Computed values

Task: estimate the r2SCAN meta-GGA result for Ba5Te3SSe (space group #8).
Answer: hole effective mass mh* harmonically averaged over directions 0.503 m₀

Task: estimate the r²SCAN+D3(BJ) result for magnesium hexafluorotitanate (space group #225) (remark: doubtful).
Answer: hole effective mass mh* harmonically averaged over directions 3.069 m₀

Q: What does r2SCAN meta-GGA give for Li2ThBr2I4 (space group C2/m) (remark: doubtful)?
A: The hole effective mass mh* harmonically averaged over directions is 1.548 m₀.

Task: estimate the r²SCAN+rVV10 result for LaAlTa2O8 (space group Cmmm).
Answer: hole effective mass mh* harmonically averaged over directions 2.794 m₀

Task: estimate the r2SCAN meta-GGA result for CsYIn2Cl6 (space group R3).
Answer: hole effective mass mh* harmonically averaged over directions 1.808 m₀, C11 18.84 GPa, C12 19.88 GPa, C13 8.62 GPa, C33 6.60 GPa and C44 3.87 GPa

Q: What does optB88-vdW give for InGaS3 (space group #11)?
A: The hole effective mass mh* harmonically averaged over directions is 0.871 m₀.

Task: estimate the r²SCAN+SOC result for KLi2AsBr6 (space group #148).
Answer: hole effective mass mh* harmonically averaged over directions 2.699 m₀

Task: estimate the r2SCAN meta-GGA result for TiRhAs (space group #216).
Answer: hole effective mass mh* harmonically averaged over directions 0.543 m₀, Hill shear modulus 60.54 GPa, VRH-averaged elastic modulus E 162.4 GPa, C11 227.8 GPa and C12 141.4 GPa

Task: estimate the DFT (PBEsol) result for LiHgI3 (space group #12).
Answer: hole effective mass mh* harmonically averaged over directions 0.453 m₀, Hill shear modulus 6.85 GPa, VRH-averaged elastic modulus E 17.99 GPa, largest normal-mode wavenumber at the simulation cell's Brillouin-zone center 220.1 1/cm, νH 0.312 and vL (polycrystal) 2.104 km s⁻¹

Task: estimate the DFT (PBEsol) result for CaLaAgTe3 (space group #11).
Answer: hole effective mass mh* harmonically averaged over directions 0.364 m₀, Hill shear modulus 21.69 GPa, VRH-averaged elastic modulus E 55.09 GPa, νH 0.270 and vL (polycrystal) 3.347 km s⁻¹

Task: estimate the LDA+SOC result for Na2Be2PAs (space group #187).
Answer: hole effective mass mh* harmonically averaged over directions 0.343 m₀

Task: estimate the GFN1-xTB (tight binding) result for W5S6Se4 (space group #8) (remark: doubtful: it relaxed to a cell whose proportions differ from the given one's by over 8%).
Answer: hole effective mass mh* harmonically averaged over directions 0.637 m₀

Task: estimate the DFT (PBEsol) result for Cs4Na2AsP (space group #187).
Answer: hole effective mass mh* harmonically averaged over directions 2.351 m₀, Hill shear modulus 6.70 GPa, VRH-averaged elastic modulus E 16.66 GPa, C11 27.97 GPa and C12 10.88 GPa

Task: estimate the r2SCAN meta-GGA result for AlInF4 (space group #15) (remark: doubtful).
Answer: hole effective mass mh* harmonically averaged over directions 1.185 m₀

Q: What does SCAN give for Te2As2Se (space group #166)?
A: The hole effective mass mh* harmonically averaged over directions is 0.250 m₀.

Q: What does SCAN+rVV10 give for Al5PAsSb3 (space group #160)?
A: The hole effective mass mh* harmonically averaged over directions is 0.235 m₀.